According to DFT (r2SCAN), an O atom (of a hydroxyl; neighbours Zn at 1.94 Å (which has 4 O), Zn at 2.11 Å (4 O); H at 0.974 Å; 0.97 Å from the defect) at interstitial H (charge -1; as a hydroxyl; nearest metals Zn at 2.4 Å, Ga at 2.6 Å, Zn at 2.6 Å, Ga at 2.6 Å and Zn at 3.0 Å) in Ga-Zn-O in the amorphous phase (Ga:Zn at. ratio 1:2) (remark: not checked against measurements; a learned potential made the glass; metals trap two of the electrons, and in HSE06 such forms are almost never as stable as charge +1; without the cell's charged background, about 0.2 eV higher per unit of positive charge; with the core hole its sign may differ) has a ΔE$_{B}$(O 1s, initial state) with respect to the pristine-film O average of -0.32 eV and an initial-state O 1s core-level binding energy shift relative to the same atom in the defect-free structure of -0.50 eV.
According to DFT (r2SCAN), an O atom (bonded to 2 In and 1 Ga; 3.85 Å from the defect) at an O vacancy (charge 0; the missing O was bonded to 4 In; nearest metals In at 1.8 Å, In at 2.0 Å, In at 2.4 Å, In at 2.7 Å and In at 3.9 Å) in amorphous multicomponent oxide with In, Ga and Zn cations in a mole ratio of 10:1:1 (remark: not checked against measurements; a learned potential made the glass; with the core hole its sign may differ) has a ΔE$_{B}$(O 1s, initial state) with respect to the pristine-film O average of -0.20 eV and an initial-state O 1s core-level binding energy shift relative to the same atom in the defect-free structure of -0.07 eV.
According to DFT (r2SCAN), an O atom (bonded to 4 In; 3.49 Å from the defect) at interstitial H (charge -1; as a hydroxyl; nearest metals Zn at 2.5 Å, In at 2.5 Å, In at 2.7 Å, In at 2.8 Å and In at 3.0 Å) in amorphous In-Ga-Zn oxide (In:Ga:Zn = 4:1:1) (remark: not checked against measurements; a learned potential made the glass; metals trap two of the electrons, and in HSE06 such forms are almost never as stable as charge +1; includes a lasting rearrangement of the glass; without the cell's charged background, about 0.2 eV higher per unit of positive charge; with the core hole its sign may differ) has a ΔE$_{B}$(O 1s, initial state) with respect to the pristine-film O average of 0.20 eV and an initial-state O 1s core-level binding energy shift relative to the same atom in the defect-free structure of 0.18 eV.
At the DFT (r2SCAN) level, an O atom (bonded to 3 Ga; 3.77 Å from the defect) at an O vacancy holding one H (charge +1; as H on metal; the missing O was bonded to 3 Ga; nearest metals Ga at 1.9 Å, Ga at 1.9 Å, Ga at 2.2 Å, Ga at 3.2 Å and Ga at 3.4 Å) in amorphous Ga2O3 (remark: not checked against measurements; a learned potential made the glass; without the cell's charged background, about 0.2 eV higher per unit of positive charge; with the core hole its sign may differ) shows a ΔE$_{B}$(O 1s, initial state) with respect to the pristine-film O average of 0.31 eV and an initial-state O 1s core-level binding energy shift relative to the same atom in the defect-free structure of 0.18 eV.
According to DFT (r2SCAN), an O atom (bonded to 3 Ga; 2.56 Å from the defect) at an O vacancy holding one H (charge -1; as H on metal; the missing O was bonded to 1 In and 2 Ga; nearest metals Ga at 1.7 Å, In at 1.8 Å, Ga at 2.1 Å, Ga at 3.0 Å and Ga at 3.5 Å) in amorphous multicomponent oxide with In, Ga and Zn cations in a mole ratio of 2:3:1 (remark: not checked against measurements; a learned potential made the glass; the structure isn't a minimum in HSE06; metals trap two of the electrons, and in HSE06 such forms are almost never as stable as charge +1; includes a lasting rearrangement of the glass; without the cell's charged background, about 0.2 eV higher per unit of positive charge; with the core hole its sign may differ) has a ΔE$_{B}$(O 1s, initial state) with respect to the pristine-film O average of 0.71 eV and an initial-state O 1s core-level binding energy shift relative to the same atom in the defect-free structure of 0.26 eV.
At the DFT (r2SCAN) level, an O atom (bonded to 3 Ga; 3.04 Å from the defect) at an O vacancy (charge +2; the missing O was bonded to 3 Ga; nearest metals Ga at 1.9 Å, Ga at 1.9 Å, Ga at 2.0 Å, Ga at 3.5 Å and Ga at 3.6 Å) in In-Ga-O in the amorphous phase (In:Ga at. ratio 1:5) (remark: not checked against measurements; a learned potential made the glass; without the cell's charged background, about 0.2 eV higher per unit of positive charge; with the core hole its sign may differ) shows a ΔE$_{B}$(O 1s, initial state) with respect to the pristine-film O average of 0.10 eV and an initial-state O 1s core-level binding energy shift relative to the same atom in the defect-free structure of 0.42 eV.
According to DFT (r2SCAN), an O atom (bonded to 2 In and 2 Ga; 2.51 Å from the defect) at an O vacancy holding one H (charge +1; as H on metal; the missing O was bonded to 2 In and 2 Ga; nearest metals In at 1.9 Å, Ga at 2.0 Å, In at 2.1 Å, Ga at 2.9 Å and Ga at 3.6 Å) in In-Ga-O in the amorphous phase (In:Ga at. ratio 2:1) (remark: not checked against measurements; a learned potential made the glass; includes a lasting rearrangement of the glass; without the cell's charged background, about 0.2 eV higher per unit of positive charge; with the core hole its sign may differ) has a ΔE$_{B}$(O 1s, initial state) with respect to the pristine-film O average of 0.70 eV and an initial-state O 1s core-level binding energy shift relative to the same atom in the defect-free structure of 0.31 eV.
According to DFT (r2SCAN), an O atom (bonded to 3 In and 1 Zn; 2.97 Å from the defect) at interstitial H (charge -1; as a hydroxyl; nearest metals Zn at 2.2 Å, Zn at 2.4 Å, Zn at 2.5 Å, In at 2.7 Å and In at 2.7 Å) in In-Zn-O in the amorphous phase (In:Zn at. ratio 1:2) (remark: not checked against measurements; a learned potential made the glass; metals trap two of the electrons, and in HSE06 such forms are almost never as stable as charge +1; includes a lasting rearrangement of the glass; without the cell's charged background, about 0.2 eV higher per unit of positive charge; with the core hole its sign may differ) has a ΔE$_{B}$(O 1s, initial state) with respect to the pristine-film O average of 0.21 eV and an initial-state O 1s core-level binding energy shift relative to the same atom in the defect-free structure of 0.28 eV.
At the DFT (r2SCAN) level, an O atom (neighbours Ga at 1.82 Å (which has 5 O), Ga at 1.89 Å (5 O), Ga at 2.04 Å (5 O)) in amorphous In-Ga oxide (In:Ga = 1:2) (defect-free, quenched sample 3) (remark: not checked against measurements; a learned potential made the glass) shows a ΔE$_{B}$(O 1s, initial state) with respect to the pristine-film O average of -0.34 eV.
According to DFT (r2SCAN), an O atom (bonded to 3 Ga; 3.20 Å from the defect) at an O vacancy holding one H (charge +1; as H on metal; the missing O was bonded to 2 Ga and 1 Zn; nearest metals Ga at 1.8 Å, Zn at 2.1 Å, Ga at 2.7 Å, Ga at 3.6 Å and Ga at 3.6 Å) in Ga-Zn-O in the amorphous phase (Ga:Zn at. ratio 2:1) (remark: not checked against measurements; a learned potential made the glass; without the cell's charged background, about 0.2 eV higher per unit of positive charge; with the core hole its sign may differ) has a ΔE$_{B}$(O 1s, initial state) with respect to the pristine-film O average of 0.48 eV and an initial-state O 1s core-level binding energy shift relative to the same atom in the defect-free structure of -0.09 eV.
At the DFT (r2SCAN) level, an O atom (neighbours Ga at 1.84 Å (which has 4 O), Zn at 2.00 Å (4 O), Zn at 2.05 Å (4 O), In at 2.37 Å (4 O); 2.57 Å from the defect) at an O vacancy with one H 3.0 Å away (charge -1; as H on metal; the missing O was bonded to 1 In and 2 Zn; the metals nearest to the vacant site are In at 1.5 Å, Zn at 1.7 Å, Zn at 2.6 Å, Ga at 3.1 Å and Zn at 3.1 Å) in amorphous In-Ga-Zn oxide (In:Ga:Zn = 1:1:4) (remark: not checked against measurements; a learned potential made the glass; metals trap two of the electrons, and in HSE06 such forms are almost never as stable as charge +1; without the cell's charged background, about 0.2 eV higher per unit of positive charge; with the core hole its sign may differ) shows a ΔE$_{B}$(O 1s, initial state) with respect to the pristine-film O average of 0.24 eV and an initial-state O 1s core-level binding energy shift relative to the same atom in the defect-free structure of -0.50 eV.
According to DFT (r2SCAN), an O atom (bonded to 3 In and 1 Zn; 2.85 Å from the defect) at interstitial H (charge -1; as H on metal; nearest metals In at 1.9 Å, In at 1.9 Å, In at 3.1 Å, In at 3.3 Å and Zn at 3.4 Å) in In-Zn-O in the amorphous phase (In:Zn at. ratio 5:1) (remark: not checked against measurements; a learned potential made the glass; usually not the lowest form at this charge; without the cell's charged background, about 0.2 eV higher per unit of positive charge; with the core hole its sign may differ) has a ΔE$_{B}$(O 1s, initial state) with respect to the pristine-film O average of -0.19 eV and an initial-state O 1s core-level binding energy shift relative to the same atom in the defect-free structure of -0.28 eV.